Simulation summary

compound; case; method; remark; result
(101)-oriented α-cristobalite SiO2 with a single-silanol surface concentration of 4.9 × 10¹⁴ cm⁻²; "C atom (in C9H17N2O3Ti; bonded to 3 H and N; one of 4 alike) of the adsorbed product of the step O-Ti(C5H5)(NMe2)2* + O3 → O-Ti(NMe2)2(C5H5O3)* (earlier: TiCp(NMe2)3 binds at O-H and loses NMe2 as HNMe2), surface coverage 0.61 nm⁻²"; r²SCAN ΔSCF on r²SCAN+rVV10 geometries; "not checked against measurements; the product may have lower forms"; "core-level C 1s binding-energy shift (relative to C bonded to 3 H and N in gaseous TiCp(NMe2)3) 0.58 eV; initial-state part of the C 1s shift (relative to C bonded to 3 H and N in gaseous TiCp(NMe2)3) 1.07 eV; final-state (screening) part of the C 1s shift (relative to C bonded to 3 H and N in gaseous TiCp(NMe2)3) -0.49 eV"
fluorinated monoclinic HfO2(-111), with 18.3 F per nm²; "C atom (bonded to 3 H and C; one of 2 alike) of intact adsorbed acetone, coverage 0.76 per nm²"; r²SCAN ΔSCF on r²SCAN+rVV10 geometries; "not checked against measurements; the surface is metastable, as it has a lower form; a bond of the surface opens"; "C 1s binding energy shift vs. C bonded to 3 H and C in gas-phase propan-2-one 0.53 eV; initial-state part of the C 1s shift (relative to C bonded to 3 H and C in gaseous acetone) 1.63 eV; final-state (screening) part of the C 1s shift (relative to C bonded to 3 H and C in gaseous acetone) -1.10 eV"